First-principles data

According to AM05, Y3IrNi2Al3 (space group P-62m) has an average volume per atom of 18 Å³/atom.
At the DFT-HSE06 level, the (11-20) surface of ScInSe2 (space group R3m) (5.7 Å film) shows an E_vac − E_CBM of 3.5 eV.
According to DFT-HSE06, a (100)-oriented AgGaO2 surface (space group Pna21) (thickness t = 8.2 Å) has a calculated E_g of 1.7 eV. Experimentally, bulk AgGaO2 (β, cristobalite structure, Pna21) has a band gap of 2.18 eV.
According to vdW-DF2, Cu substituting for Pd (CuPd) (next to 1 Te) in Pd13Te3 (space group Fd-3m) (1 of 26 replaced) has a mean density of states in a window of roughly ±0.4 eV centred on E_F of 0.592 states/eV per atom.
According to rVV10, VPtS2Se2 (space group C2/m) (remark: without LO-TO splitting) has a highest optical phonon frequency at Γ of 360 1/cm.
According to DFT-PBEsol, Mg2Cd4Zn2PTe7 (space group Cm) (large pair separation) has a calculated largest energy gap near the Fermi level of 1.022 eV and a calculated energy of the lowest unoccupied state relative to the highest occupied state of 0.000 eV.
At the PBEsol+U level, a (110)-oriented Ca2V2O7 surface (space group C2/m) (thickness t = 5.6 Å) shows an ionization energy of 6.4 eV.
According to DFT-HSE06, a neutral Te vacancy in CdZn2S2Te (space group P3m1) (24-atom cell) has a calculated largest energy gap near the Fermi level of 1.548 eV and a calculated energy of the lowest unoccupied state relative to the highest occupied state of 1.548 eV.
According to DFT-PBEsol, Ag substituting for Mg in Mg2PN3 (space group Cmc21) (1 in 16) (remark: doubtful: the moment doesn't fit the electron count, so bands are partly filled on this k-mesh) has a total magnetization of the cell of 0.775 Bohr magnetons and a maximum site-projected spin moment of 0.181 Bohr magnetons.
According to PBEsol+D3, CsAuF6 (space group R-3m) has a ΔE_f of -1.6 eV atom⁻¹.
At the SCAN+rVV10 level, Ag4In5 (space group C2/m) shows a mean density of states in a window of roughly ±0.4 eV centred on E_F of 0.300 states/eV per atom.
At the DFT-HSE06 level, a (010)-oriented SrAu2SnS4 surface (space group I222) (thickness t = 11.4 Å) shows a calculated E_g of 2.2 eV.